| compound | system | method | remark | solute binding energy relative to a substitutional site in bulk Ru, negative if bound [eV] |
|---|---|---|---|---|
| Mn at the symmetric [12̄10] tilt grain boundary with (101̄1) boundary plane in hcp Ru | on a Ru site at a distance of 2.3 Å from the grain boundary plane, 1 solute atom per 0.66 nm² of boundary | DFT-r2SCAN | this method missed its lab check | -0.07 |